First-principles data

monoclinic Cs7In8Sb8As3Te (P2_1, monoclinic) | r2SCAN+rVV10 | magnetic moment per atom: 0.0 μB/atom
orthorhombic AcRhO3 (Pnma, orthorhombic) | r2SCAN+rVV10 | magnetic moment per atom: 0.0 μB/atom
trigonal Ca2LaPI4 (P3m1, trigonal) | r²SCAN | magnetic moment per atom: 0.0 μB/atom
triclinic Cs5Cu3Sn2S8 (P1, triclinic) | r2SCAN+rVV10 | magnetic moment per atom: 0.0 μB/atom
orthorhombic LaAlN2 (P2_12_12_1, orthorhombic) | r²SCAN | magnetic moment per atom: 0.0 μB/atom
hexagonal Al3TaN4 (P6_3/mmc, hexagonal) | r²SCAN | magnetic moment per atom: 0.0 μB/atom
monoclinic ordered SnTe0.5S0.5 (P2_1/m, monoclinic) | r2SCAN+rVV10 | magnetic moment per atom: 0.0 μB/atom
CsNaLi6Si8O20 (P-1) | r2SCAN+rVV10 | magnetic moment per atom: 0.0 μB/atom
trigonal CuMg30GaV16O72 (P3, trigonal) | r²SCAN | magnetic moment per atom: 0.0 μB/atom
rock salt tantalum(IV) carbide (Fm-3m, cubic) | GGA-PBEsol | magnetic moment per atom: 0.0 μB/atom
La4IrIn6Ga6 (Im-3m) | r²SCAN | magnetic moment per atom: 0.0 μB/atom
BaCePd2 (Pmmn) | r²SCAN (remark: the magnetic order is undecided) | magnetic moment per atom: 0.3 μB/atom